Simulation summary

Task: estimate the r²SCAN molecular dynamics result for the recoil ejection of HfF3 from the surface of reconstructed m-HfO2(001) (initially bare) with 2.8 per nm² of O→2 F substitutions (30.52 eV outward normal kick, whole HfF3 moiety with shared ligands, anchored by 4 Hf-O and 3 F-Hf bonds, Hf 1.60 Å below the highest atom, 1.06 nm² cell, 0 K, 1 trajectory).
Answer: net spin moment inside the atomic spheres of the HfF3 at 92.49 fs 0.00 μ_B, net spin moment inside the atomic spheres of the HfF3 at 109.76 fs 0.00 μ_B, net spin moment inside the atomic spheres of the HfF3 at 129.3 fs 0.00 μ_B, net spin moment inside the atomic spheres of the HfF3 at 148.64 fs 0.00 μ_B, net spin moment inside the atomic spheres of the HfF3 at 173.13 fs 0.00 μ_B and net spin moment inside the atomic spheres of the HfF3 at 197.13 fs 0.00 μ_B